Computed values

We ran PBEsol on Hf2Ag (space group I4/mmm) and found that its lowest optical phonon at the zone centre (negative if imaginary) is 109.4 cm⁻¹.
We ran PET-OMat-S (machine-learned potential) on M-yttrium orthotantalate (space group C2/c, No. 15) and found that its lowest optical phonon at the zone centre (negative if imaginary) is 109.8 cm⁻¹.
We ran PET-OMat-S (machine-learned potential) on Ta₂AlC₃ (space group Cmcm, No. 63) and found that its lowest optical phonon at the zone centre (negative if imaginary) is 110.4 cm⁻¹.
We ran modified Tersoff (force field) on lonsdaleite elemental silicon and found that its lowest optical phonon at the zone centre (negative if imaginary) is 192.6 cm⁻¹.
We ran PET-MAD-S 1.6+D3(BJ) (machine-learned potential) on SnGeSSe₃ (space group Pm, No. 6) and found that its lowest optical phonon at the zone centre (negative if imaginary) is 26.34 cm⁻¹.
We ran PBE on SbAlPAs (space group P3m1) and found that its lowest optical phonon at the zone centre (negative if imaginary) is 40.85 cm⁻¹.
We ran rigid-ion Morse (force field) on hexagonal BaTiO3 (space group P63/mmc) (-1% uniaxial strain along [1-100]) and found that its lowest optical phonon at the zone centre (negative if imaginary) is 68.87 cm⁻¹.
We ran SevenNet-l3i5 (machine-learned potential) on TiNb₂Hf₂C₅ (space group R3m, No. 160) and found that its lowest optical phonon at the zone centre (negative if imaginary) is 81.40 cm⁻¹.
We ran PBE on SnSi₄C₅ (space group I4̄m2, No. 119) (biaxial ε_∥ = +1.5%, (001) plane) and found that its lowest optical phonon at the zone centre (negative if imaginary) is 142.0 cm⁻¹.
We ran LDA on wurtzite indium monoarsenide (biaxial ε_∥ = -1.5%, (0001) plane) and found that its lowest optical phonon at the zone centre (negative if imaginary) is 38.45 cm⁻¹.
We ran GFN1-xTB (tight binding) on Mo₂W₂Se₇Te (space group P3m1, No. 156) and found that its lowest optical phonon at the zone centre (negative if imaginary) is 13.75 cm⁻¹.
When AlAuFe₃B₇ (space group Pm, No. 6) is calculated with PET-OMat-S (machine-learned potential), the lowest optical phonon at the zone centre (negative if imaginary) is 49.19 cm⁻¹.
When GeSi₂ (space group P3̄m1, No. 164) (+1.2% [11̄00] uniaxial strain) is calculated with Tersoff (force field), the lowest optical phonon at the zone centre (negative if imaginary) is 111.3 cm⁻¹.
When MoAg (space group Cmmm) is calculated with PET-OMat-S (machine-learned potential), the lowest optical phonon at the zone centre (negative if imaginary) is 116.8 cm⁻¹.
When Ti4MoN5 (space group R-3m) is calculated with PET-OMAD-S (machine-learned potential), the lowest optical phonon at the zone centre (negative if imaginary) is 115.1 cm⁻¹.
We ran PET-OMat-S (machine-learned potential) on Sc₅In₂N₇ (space group I4̄m2, No. 119) and found that its lowest optical phonon at the zone centre (negative if imaginary) is 64.98 cm⁻¹.
When Ga₂BAs₃ (space group P3m1, No. 156) (biaxial ε_∥ = +2%, (0001) plane) is calculated with PBE, the lowest optical phonon at the zone centre (negative if imaginary) is 56.09 cm⁻¹.
We ran SevenNet-l3i5 (machine-learned potential) on Zn₂SeTe (space group R3m, No. 160) and found that its lowest optical phonon at the zone centre (negative if imaginary) is 45.72 cm⁻¹.
When Zn₄Mg₃O₇ (space group Imm2, No. 44) is calculated with MACE-MPA-0+D3(BJ) (machine-learned potential), the lowest optical phonon at the zone centre (negative if imaginary) is 58.05 cm⁻¹.
When Ga₃Y (space group Pm3̄m, No. 221) (at 10 GPa) is calculated with PBEsol, the lowest optical phonon at the zone centre (negative if imaginary) is 126.1 cm⁻¹.
We ran WC on PdSr₂O₃ (space group Immm, No. 71) and found that its lowest optical phonon at the zone centre (negative if imaginary) is -132.4 cm⁻¹.
We ran PBEsol on WTaC₂ (space group P4/mmm, No. 123) (biaxial ε_∥ = +2.4%, (001) plane) and found that its lowest optical phonon at the zone centre (negative if imaginary) is 105.0 cm⁻¹.
We ran PBEsol on α-elemental boron and found that its lowest optical phonon at the zone centre (negative if imaginary) is 488.7 cm⁻¹.
When GaIn₃N₄ (space group Pm, No. 6) (shear strain of +1.2% between the [010] and [100] directions) is calculated with r2SCAN, the lowest optical phonon at the zone centre (negative if imaginary) is 86.24 cm⁻¹.
We ran MACE-MPA-0 (machine-learned potential) on LuAlS3 (space group C2/m) and found that its lowest optical phonon at the zone centre (negative if imaginary) is 22.86 cm⁻¹.
We ran PBE+D3(BJ) on Ga2TeSe (space group R3m) and found that its lowest optical phonon at the zone centre (negative if imaginary) is 49.30 cm⁻¹.
We ran PET-OMat-S (machine-learned potential) on AlGa₅N₅Sb (space group P3m1, No. 156) and found that its lowest optical phonon at the zone centre (negative if imaginary) is 37.22 cm⁻¹.
When hcp nickel is calculated with EAM (force field), the lowest optical phonon at the zone centre (negative if imaginary) is 137.5 cm⁻¹.
We ran PET-OMat-S (machine-learned potential) on TaHf2NbGe4 (space group Pmmm) and found that its lowest optical phonon at the zone centre (negative if imaginary) is -32.62 cm⁻¹.
We ran rigid-ion Morse (force field) on Mg2Zn3O5 (space group I-4m2) and found that its lowest optical phonon at the zone centre (negative if imaginary) is 98.52 cm⁻¹.
When CdFeCs₂Ge₆N₆ (space group Fm3̄m, No. 225) is calculated with MACE-MPA-0 (machine-learned potential), the lowest optical phonon at the zone centre (negative if imaginary) is -131.1 cm⁻¹.
When In₂SeS (space group P6̄m2, No. 187) is calculated with PET-OMat-S+D3(BJ) (machine-learned potential), the lowest optical phonon at the zone centre (negative if imaginary) is 18.89 cm⁻¹.